First-principles data

Pr4O4Se3 (space group #38) / r²SCAN (remark: 4f moments left out) / net magnetization: 0.0 Bohr magnetons per atom
CsTlSb2O4 (space group #2) / r2SCAN+rVV10 / ΔE_f: -1.4 eV/atom
Cs2AgHgBr6 (space group #139) / r2SCAN+rVV10 / density ρ: 5.31 g/cc / formation energy ΔE_cp relative to the most competing phases: 12 meV/atom / cohesive energy per atom: 2.57 eV/atom / DOS(E_F): 0.31 per eV per atom
KLiBaZnF6 (space group #216) / r²SCAN / atomic volume: 13 Å³/atom
Rb4Au3Br (space group #229) / r2SCAN+rVV10 / atomic volume: 33 Å³/atom
Sc5S6 (space group #12) / r²SCAN / electron-phonon resistivity at 300 K: 30 uOhm cm
Ni2PtGa3 (space group #65) / GGA-PBE / net magnetization: 0.0 Bohr magnetons per atom
Y(CO3)(OH) (space group #43) / r²SCAN / net magnetization: 0.0 Bohr magnetons per atom
LCO (space group #160) / r2SCAN+U, of the electrons alone, at long wavelengths / n_max − n_min: 0.528 / RI: 2.281
La4RuS3 (space group #221) / r²SCAN / theoretical band gap E_g: 0.0 eV
ordered K0.5Na0.5H (space group #119) / r2SCAN+rVV10 / density ρ: 1.49 g/cc / cohesive energy per atom: 1.91 eV/atom
Cs2GaSbCl6 (space group #225) / HSE / theoretical band gap E_g: 0.8 eV
Nb2GaSb3 (space group #115) / GGA-PBEsol / ΔE_f: -0.3 eV/atom
LiCaCd (space group #44) / GGA-PBEsol / net magnetization: 0.0 Bohr magnetons per atom
BeTh2O4Se (space group #57) / HSE / static relative permittivity: 28
KLuCdPo3 (space group #63) / HSE / theoretical smallest direct gap: 1.52 eV
lithium tetrasilicate (space group #3) / r2SCAN+rVV10 / net magnetization: 0.0 Bohr magnetons per atom
LiWO3(OH)·H2O (space group #4) / r2SCAN+rVV10 / ΔE_f: -1.8 eV/atom
Pr3Al5O12 (space group #230) / r²SCAN / orientation-averaged dn/dp: 0.09 10⁻³ per GPa / maximum stress-optic constant C: 1.84 per TPa / maximum M_2 (longitudinal acoustic mode): 0.08 10⁻¹⁵ s³/kg / largest Brillouin scattering figure of merit n⁷p²/ρv: 6.6 10⁻⁹ m² s/kg
B1 lead telluride / HSE / theoretical band gap E_g: 1.1 eV; vs observed: band gap = 0.31 eV (rock salt, 300 K)
Cd3Sb2S4Br4 (space group #12) / HSE / theoretical band gap E_g: 2.2 eV
Ca2HgF6 (space group #164), temperature: 300 / r2SCAN+rVV10 / κ_L along the highest-κ direction at 300 K (r2SCAN, BTE): 3.85 W/m·K / smallest eigenvalue of the κ_L tensor at 300 K (r2SCAN-BTE): 2.94 W/m·K / κ_L,max/κ_L,min at 300 K (r2SCAN, BTE): 1.31 / average lattice thermal conductivity κ_L at 300 K without isotope scattering (Boltzmann transport equation, r2SCAN): 3.55 W/m·K / mean relative phonon linewidth at 300 K (dispersion-corrected r2SCAN): 4.9 % / relative coherence contribution to the lattice thermal conductivity at 300 K (dispersion-corrected r2SCAN): 21 %
ZrTi2O6 (space group #162) / r2SCAN+rVV10 / ΔE_f: -3.5 eV/atom
ScTaS2 (space group #187) / r²SCAN / ΔE_f: -1.5 eV/atom
ZrMoTc2 (space group Fm-3m) / r²SCAN / r2SCAN resistivity of a square wire of width 8 nm at 300 K: 32.9 uOhm cm
SbOF3 (space group #2) / rev-vdW-DF2 / theoretical smallest direct gap: 2.28 eV
BaPtSe6 (space group #148) / r2SCAN+rVV10 / density ρ: 6.70 g/cc / formation energy ΔE_cp relative to the most competing phases: 35 meV/atom / cohesive energy per atom: 3.83 eV/atom
RbCu3S2 (space group #164) / r2SCAN+rVV10 / density ρ: 3.94 g/cc / formation energy ΔE_cp relative to the most competing phases: 19 meV/atom / cohesive energy per atom: 3.80 eV/atom
Eu3MgSi2O8 (space group P-3) / r²SCAN (remark: the magnetic order is undecided) / net magnetization: 1.5 Bohr magnetons per atom
Li3LaAs2 (space group #164) / r²SCAN / high-frequency dielectric constant ε_∞ (r2SCAN): 10.75
PbTeS3 (space group #19) / r²SCAN / density ρ: 5.09 g/cc / formation energy ΔE_cp relative to the most competing phases: 36 meV/atom / cohesive energy per atom: 3.02 eV/atom
CuScSe2 (space group #12) / r²SCAN (remark: without LO-TO splitting) / ω_max(Γ): 268 1/cm